DFT results

rhombohedral ZnHfO3 (space group R-3, rhombohedral), at 6 GPa
functional: PET-OMat-S (machine-learned potential)
cell volume per atom: 11.4 Å³/atom

monoclinic B4NP2Sb (space group Pm, monoclinic)
functional: DFT (PBEsol)
cell volume per atom: 11.6 Å³/atom